Simulation summary

Calculations on the reaction MoH2Cp2* + H* → MoH2(Cp)* + CpH* on Si-terminated tetragonal MoSi2(112) precovered with 7.3 H per nm² (slab cell with a surface area of 1.65 nm²) with r2SCAN+rVV10//rev-vdW-DF2 (remark: the same calculation in rev-vdW-DF2 missed its lab check on clean surfaces' barriers; the surface itself rearranges; the path may rise further; only an estimate, as no saddle converged) yield an activation energy relative to the separately adsorbed reactants of 1.78 eV.

Calculations on the reaction Rh(acac)(cod)* + H* → Rh(cod)* + Hacac* on Rh(211) (Hacac: acetylacetone (enol), acac: acetylacetonate, cod: 1,5-cyclooctadiene) with r2SCAN+rVV10//rev-vdW-DF2 (remark: the same calculation in rev-vdW-DF2 missed its lab check; a lower path, on which other bonds change too, may exist; the barrier may be far too high, as the path may not begin at the reactant's lowest pose; only an estimate, as no saddle converged; the slab's lower magnetic state isn't used) yield an activation energy relative to the separately adsorbed reactants of 0.93 eV.

Calculations on the reaction Ni(tmeda)Cl2* + AlCl3* → Ni(tmeda)Cl* + AlCl4* on Al-terminated Ni2Al3(10-11) (tmeda: tetramethylethylenediamine) with r2SCAN+rVV10//rev-vdW-DF2 (remark: the same calculation in rev-vdW-DF2 missed its lab check; the path may rise further; a much lower path may exist; only an estimate, as no saddle converged) yield an activation energy relative to the separately adsorbed reactants of 1.57 eV.

Calculations on the reaction Ni(CH2CHCH2)(Cp)* + H* → Ni(CH2CHCH2)* + CpH* on Si-terminated NiSi2(111) precovered with 5.2 H per nm² (slab cell with a surface area of 1.15 nm²) with RPBE//rev-vdW-DF2 (remark: the barrier may be too high, as the path starts above the reactants' lowest state; the barrier may be too low, as DFT didn't follow the whole path; a lower path may have been missed; DFT didn't follow the whole path) yield an activation energy relative to the separately adsorbed reactants of 1.39 eV.

Calculations on Si$_{2}$H$_{6}$_ad + F_ad → SiH$_{3}$SiH$_{2}$_ad + HF_ad on HfSi(210) (Si-terminated, b < c < a) with r2SCAN+rVV10//rev-vdW-DF2 (remark: the same calculation in rev-vdW-DF2 missed its lab check; an adsorbate has partly split; only an estimate, as no saddle converged) yield an activation energy relative to the separately adsorbed reactants of 1.63 eV.

With rev-vdW-DF2, we obtain for hydrogen abstraction from HCOOH* by acac*, yielding HCOO* and Hacac*, on Pt(111) (Hacac: acetylacetone (enol), acac: acetylacetonate) (remark: this method missed its lab check) an activation energy relative to the separately adsorbed reactants of 0.04 eV.

Calculations on the reaction NiCl2* + SiH3* → NiCl* + SiH3Cl* on Ni/Si-terminated NiSi(010) (axes b < a < c) with RPBE//rev-vdW-DF2 (remark: a pose with a barely broken bond is lower) yield an activation energy relative to the separately adsorbed reactants of 0.48 eV.

With optB88-vdW//rev-vdW-DF2, we obtain for the reaction Mo(N(CH3)2)3(NH2)* + H* → Mo(N(CH3)2)2(NH2)* + HN(CH3)2* on Mo/N-terminated β-Mo2N(001) (remark: the same calculation in rev-vdW-DF2 missed its lab check; the saddle is only one stage's, and another may be higher; DFT didn't follow the whole path) an activation energy relative to the separately adsorbed reactants of 1.76 eV.

Calculations on the reaction Mo((CH3)3CN)2(N(CH3)2)2* + O* → Mo(CH3C(CH2)(CH3)N)((CH3)3CN)(N(CH3)2)2* + OH* on Mo(321) precovered with 7.8 O per nm² (slab cell with a surface area of 1.67 nm²) with rev-vdW-DF2 (remark: this method missed its lab check on clean surfaces' barriers; the layer rearranges into a higher form than its reference, and a lower one may exist; it may split as it lands) yield an activation energy relative to the separately adsorbed reactants of 1.41 eV.

Calculations on the reaction Cu(P(CH3)3)(Cp)* + H* → Cu(P(CH3)3)* + CpH* on Al/Cu-terminated θ-CuAl2(101) with optB88-vdW//rev-vdW-DF2 (remark: the same calculation in rev-vdW-DF2 missed its lab check; a bond is so stretched that an adsorbate may be little more than its pieces; only an estimate, as no saddle converged) yield an activation energy relative to the separately adsorbed reactants of 0.73 eV.

With optB88-vdW//rev-vdW-DF2, we obtain for the surface reaction CH$_{3}$C(O)CHC(CH$_{2}$)O(ads) + O(ads) → CH$_{2}$C(O)CHC(CH$_{2}$)O(ads) + OH(ads) on Ir(100) (remark: the same calculation in rev-vdW-DF2 missed its lab check) an activation energy relative to the separately adsorbed reactants of 0.87 eV.

Calculations on the reaction Zr(CH3CH(CH2)CH3)Br3* + H* → ZrBr3* + CH3CH(CH3)CH3* on Al-terminated D023-ZrAl3(110) with rev-vdW-DF2 (remark: this method missed its lab check) yield an activation energy relative to the separately adsorbed reactants of 0.76 eV.

Calculations on the reaction Co(EtCp)2* + H* → Co(EtCp)* + EtCpH* on Co(0001) (EtCpH: 1-ethylcyclopentadiene) with RPBE//rev-vdW-DF2 (remark: the path may rise further; an H atom lies under the surface at this top, so a lower path may exist; only an estimate, as no saddle converged) yield an activation energy relative to the separately adsorbed reactants of 1.70 eV.

Calculations on the reaction Si2H6* + Cl* → SiH3SiH2* + HCl* on Si-terminated TiSi(210) (axes b < c < a) with r2SCAN+rVV10//rev-vdW-DF2 (remark: the same calculation in rev-vdW-DF2 missed its lab check; an adsorbate has partly split; only an estimate, as no saddle converged) yield an activation energy relative to the separately adsorbed reactants of 1.22 eV.

Calculations on the reaction Ru(EtCp)2* + O* → Ru(EtCp)* + cyclo[C(CH2CH3)(O)CHCHCHCH]* on Ru(10-15) precovered with 5.9 O per nm² (slab cell with a surface area of 1.69 nm²) with rev-vdW-DF2 (remark: this method missed its lab check on clean surfaces' barriers; the layer rearranges into a higher form than its reference, and a lower one may exist; an adsorbate's ring lies on the surface, and has nearly left its metal; an adsorbed state may be short-lived; the search may have missed a lower arrangement of the layer; only an estimate, as no saddle converged) yield an activation energy relative to the separately adsorbed reactants of 2.25 eV.

Calculations on the reaction Ti(N(CH3)2)2Cl2* + SiH3* → Ti(N(CH3)2)2Cl* + SiH3Cl* on Si/Ti-terminated C54-TiSi2(131) (axes a < b < c) with rev-vdW-DF2 (remark: this method missed its lab check) yield an activation energy relative to the separately adsorbed reactants of 1.29 eV.

With r2SCAN+rVV10//rev-vdW-DF2, we obtain for the reaction RuCl4* + AlH3* → AlH3Cl* + RuCl3* on the Al/Ru-terminated RuAl(110) surface (remark: the same calculation in rev-vdW-DF2 missed its lab check; only an estimate, as no saddle converged; the slab's lower magnetic state isn't used; further bonds break past the saddle) an activation energy relative to the separately adsorbed reactants of 1.10 eV.

With RPBE//rev-vdW-DF2, we obtain for the W(110) surface reaction step WCl$_{5}$(s) + Si(CH$_{3}$)$_{3}$(s) → WCl$_{4}$(s) + SiCl(CH$_{3}$)$_{3}$(s), with (s) denoting an adsorbed surface species (remark: only an estimate, as no saddle converged) an activation energy relative to the separately adsorbed reactants of 2.07 eV.

With rev-vdW-DF2, we obtain for the reaction TiF4* + SiI3* → TiF3* + SiFI3* on the Si/Ti-terminated Ti5Si3(0001) surface (remark: this method missed its lab check; the program warned about an electronic state) an activation energy relative to the separately adsorbed reactants of 1.87 eV.

Calculations on MoF$_{6}$* + H* → MoF$_{5}$* + HF* on Si-terminated Mo$_{3}$Si(110) with a H precoverage of 14.8 per nm² (slab cell with a surface area of 1.35 nm²) with rev-vdW-DF2 (remark: this method missed its lab check on clean surfaces' barriers; the layer rearranges into a higher form than its reference, and a lower one may exist) yield an activation energy relative to the separately adsorbed reactants of 1.87 eV and a TS energy shift, covered minus clean surface, gas-referenced of 0.39 eV.

With rev-vdW-DF2, we obtain for the reaction SiH4* + Br* → SiH3* + HBr* on Si-terminated tetragonal WSi2(112) precovered with 6.4 Br per nm² (1.24 nm² cell) (remark: this method missed its lab check on clean surfaces' barriers; the surface itself rearranges; the layer rearranges into a higher form than its reference, and a lower one may exist; the layer has a lower arrangement that the search missed; the barrier may be too high, as the path starts above the reactants' lowest state) an activation energy relative to the separately adsorbed reactants of 2.22 eV.

Calculations on the elementary step AlI$_{2}$(ads) + CuI(ads) → AlI$_{3}$(ads) + Cu(ads) on η2-CuAl(001) (Al/Cu termination, axes b < c < a) with rev-vdW-DF2 (remark: this method missed its lab check; a lower path, on which other bonds change too, may exist) yield an activation energy relative to the separately adsorbed reactants of 0.84 eV.

With r2SCAN+rVV10//rev-vdW-DF2, we obtain for the reaction Ta((CH3)3CN)(N(CH3)2)N* + H* → Ta((CH3)3CN)N* + HN(CH3)2* on N-terminated ε-TaN(10-11) (remark: the same calculation in rev-vdW-DF2 missed its lab check; the saddle is only one stage's, and another may be higher; DFT didn't follow the whole path) an activation energy relative to the separately adsorbed reactants of 2.59 eV.